- I1 La1 Pt1 (space group No. 164), (0001)-plane biaxial strain: +1.5%: rev-vdW-DF2 min. optical phonon freq. at Γ (imag. as negative) 43.13 cm-1